When the etch step (*Ge)GeF3 + Cl2(g) → *GeCl + GeClF3(g) (Cl2 breaking the last Ge-Ge back bond; once the site has reacted with 2 F2) on Ge(111) whose top-layer Ge atoms each carry one F (1.25 nm² supercell) is calculated with r2SCAN+rVV10 (remark: an adsorbed atom starts beneath the surface), the new germanium–chlorine bond length in the product is 2.20 Å.